## amorphous SiO2 with 4.1 OH per nm², band of the O-H stretch of hydrogen-bonded OH bonded to Hf and Si (one mode per cell) at the reacting site before the step O-H* + O-HfCl3* → (O)2HfCl2* + HCl (earlier: HfCl4 binds at O-H and loses Cl as HCl), 1.5 nm² cell
rev-vdW-DF2 results
remark: such values missed their lab check in r2SCAN+rVV10; one small patch, and a learned potential made the glass
ν̃_harm: 3305 1/cm